{"formula": "YIrF₇", "sg": "P2₁/c", "xc": "r2SCAN", "single-crystal elastic constant C46 [GPa]": -20.7}
{"formula": "Mg₃Pd₂Zn₂Ga₄", "sg": "P-3m1", "xc": "r2SCAN", "per-atom electron population of the occupied Ga(4p) states": 2.9, "Ga 4p-band center vs. E_F (occupied states) [eV]": -2.96}
{"formula": "Tl₂MnSnF₆", "sg": "R-3", "xc": "r2SCAN+U", "electron effective mass [m0]": 0.95}
{"formula": "Sc₄MgPtCu₂", "sg": "R-3m", "xc": "r2SCAN", "density of electronic states at ε_F [per eV per atom]": 0.67}